Simulation summary

When In2GaAlSb2As2 (Cm) (-1.6% uniaxial strain along [001]) is calculated with PET-OMat-S+D3(BJ) (machine-learned potential), the volume is 28.4 Å³ per atom.